Simulation summary

MoO2Cl2 adsorbate on a tetragonal MoSi2(112) slab with Si termination and a pre-existing H adlayer of 7.3 atoms nm⁻², 1.24 nm² cell / rev-vdW-DF2 (remark: this method missed its lab check on clean surfaces; the surface itself rearranges; the layer rearranges into a higher form than its reference, and a lower one may exist; an adsorbed state may be short-lived; it may split as it lands) / adsorption energy E_ads (negative = bound) -2.93 eV / coverage-induced change in adsorption energy from the clean surface (positive if weaker) 0.03 eV